compound  symmetry  case  theory  remark  length of the most stretched Zr–C bond at 35% shear strain [Å]
ZrC  Fm-3m, no. 225  sheared along [1-10] on (110), cell otherwise free to relax  r2SCAN  past the first instability in r2SCAN  2.967